- P-4m2 InGaP2(112) [zincblende (110)] on P21/c La2Si2O7(011): r2SCAN+rVV10 work of separation 0.714 J/m², shortest distance across 2.16 Å, interface dipole 2.18 eV
- orthorhombic Ca3SiO(110) covered by hexagonal Tm(0001): r2SCAN+rVV10 (remark: this method failed a lab check: work of separation) work of separation 1.25 J/m²
- TiSi2(111) (Fddd) covered by cubic VN(100): r2SCAN+rVV10 work of separation 1.25 J/m², shortest distance across 1.78 Å, contact potential -0.884 eV
- cubic Na(110) covered by cubic ScAl3(100): r2SCAN+rVV10 work of separation 1.04 J/m², shortest distance across 2.95 Å, contact potential 1.47 eV
- cubic NbN(100) covered by cubic Cu(111): r2SCAN+rVV10 work of separation 2.01 J/m², shortest distance across 2.15 Å, contact potential 1.62 eV
- hexagonal Ti2AlC(0001) covered by cubic Pt(111): r2SCAN+rVV10 work of separation 6.25 J/m², shortest distance across 2.47 Å, contact potential 0.918 eV
- Pnma PtSi(100) on Pnma MoO3(100): r2SCAN+rVV10 (remark: this method failed a lab check: work of separation) work of separation 1.24 J/m²
- cubic BN(110) covered by cubic CaTe(100): r2SCAN+rVV10 work of separation 0.304 J/m², shortest distance across 2.60 Å, interface dipole -0.320 eV
- cubic AlP(110) covered by cubic PbTiO3(110), coincidence cell 2: r2SCAN+rVV10 work of separation 2.07 J/m², shortest distance across 1.79 Å, interface dipole -1.83 eV
- cubic TaN(100) covered by cubic Al(100): r2SCAN+rVV10 work of separation 1.86 J/m², shortest distance across 2.80 Å, contact potential 1.22 eV
- hexagonal AgCoO2(0001) covered by rhombohedral ZnPdF6(0001): r2SCAN+rVV10 work of separation 1.81 J/m², shortest distance across 2.14 Å, interface dipole 4.37 eV
- cubic InP(110) covered by tetragonal CaO2(001): r2SCAN+rVV10 work of separation 1.16 J/m², shortest distance across 1.56 Å, interface dipole -0.677 eV
- tetragonal ZnSnSb2(110) covered by rhombohedral RbDyS2(10-14): r2SCAN+rVV10 work of separation 0.402 J/m², shortest distance across 2.46 Å, interface dipole -1.25 eV
- I4/mmm Dy2O2Te(101) on P63/mmc GaSe(0001): r2SCAN+rVV10 work of separation 0.429 J/m², shortest distance across 3.16 Å, interface dipole -0.790 eV
- cubic Cu(111) covered by cubic RuAl(100), coincidence cell 2: r2SCAN+rVV10 work of separation 4.01 J/m², shortest distance across 2.49 Å, contact potential -0.614 eV
- Fd-3m La2Zr2O7(110) on Pm-3m SrTiO3(110): r2SCAN+rVV10 work of separation 1.00 J/m², shortest distance across 1.97 Å, interface dipole -0.612 eV